Simulation summary

BiSn4TeSe2 in P2/m by r2SCAN+rVV10 => R(450 nm) 72 %, R(550 nm) 71 %, R(633 nm) 71 %, R(650 nm) 71 %